{"compound": "Sn2Ge2STe2Se", "space_group": "Pm, No. 6", "method": "r²SCAN", "remark": "doubtful: it includes the strain energy of another functional's geometry", "enthalpy of mixing ΔH_mix from the Pm end members Sn2Ge2SSe3 and Sn2Ge2STe3 [meV per atom]": 16.12}
{"compound": "Sn2Ge2STeSe2", "space_group": "Pm, No. 6", "method": "HSE", "remark": "doubtful: it includes the strain energy of another functional's geometry", "enthalpy of mixing ΔH_mix from the Pm end members Sn2Ge2SSe3 and Sn2Ge2STe3 [meV per atom]": -0.916}